Computed values

Ni8GeSi7 (space group P-1, No. 2) by DFT (r2SCAN) -> first-stage gravimetric Al uptake capacity 3.7 %
Nb4O5 (space group P42/nmc) by DFT (r2SCAN) -> first-stage gravimetric Al uptake capacity 4.0 %
Ti4GeN3 (space group P63/mmc, No. 194) by DFT (r2SCAN) -> first-stage gravimetric Al uptake capacity 3.5 %
Zr3SiO8 (space group I-42m) by DFT (r2SCAN) -> first-stage gravimetric Al uptake capacity 16.7 %